crystal; space group; case; functional; result
IrGaAl4; Fddd; Ru substituting for Ir, 1 in 4; N12; density of states within about 0.4 eV of the Fermi level 0.337 states/eV per atom
NiPd₂Sc; No. 123; copper on the nickel site (CuNi), x_Cu = 25%; GGA-PBEsol; "lattice constant a 3.912 Å; lattice constant c 3.764 Å; mean distance from the doped site to its 12 nearest neighbours 2.743 Å; change in volume per atom 0.461 %"
NbTi₅; No. 38; (0 1 0) facet, t_film = 9.8 Å; r²SCAN; surface energy 2.0 J/m²
NbTeTi; No. 129; -; PBEsol+DMFT; "largest lasting moment of a d shell in the paramagnet 0.150 μB; largest instantaneous moment of a d shell 1.749 μB; mass enhancement of the quasiparticles 1.158"